DFT results

LiZrIrSn (F-43m) was studied in BLYP, where its electron effective mass m* equals 0.55 mₑ.

Within HSE06 hybrid DFT, HfZr2SiC4 (P3m1) (at 10 GPa) is found to have an electron effective mass m* of 0.51 mₑ.

Experimentally, ZnTe (cubic (Td), F-43m) at ambient pressure has an electron mass of 0.12 m_e (single crystal). ZnTe (zinc telluride) (P6_422) (at 2 GPa) was studied in TASK, where its electron effective mass m* equals 0.24 mₑ.

LaTlTe2 (R-3m) was studied in DFT (PBEsol), where its electron effective mass m* equals 0.65 mₑ.

C6Al2Cl10N2S4 (P-1) was studied in rVV10 (remark: doubtful), where its electron effective mass m* equals 1.82 mₑ.

C8H8N18O8 (P-1) (ε_biax = +2% in the (001) plane) was studied in rVV10 (remark: doubtful), where its electron effective mass m* equals 8.30 mₑ.

CO2 (carbon dioxide) (Cmce) was studied in HSE06 hybrid DFT, where its electron effective mass m* equals 0.71 mₑ.

C28H10F8Se4 (P2_1/c) (at the lattice parameters of C28H10F8S4) was studied in r2SCAN+D3(BJ)+SOC (remark: doubtful), where its electron effective mass m* equals 3.51 mₑ.

Measurements on WO3 (P21/c) find an electron mass of 0.9 m_e (298 K, approximate value). gamma-tungstic oxide was studied in DFT (PBEsol), where its electron effective mass m* equals 0.39 mₑ.

Within r2SCAN meta-GGA, Sr2CN2F2 (P-3m1) is found to have an electron effective mass m* of 0.61 mₑ.

PbZnSSe (P6_3mc) was studied in HSE06 hybrid DFT, where its electron effective mass m* equals 0.91 mₑ.

Within DFT (PBEsol), Cs2PtBi2 (Cmcm) is found to have an electron effective mass m* of 0.18 mₑ.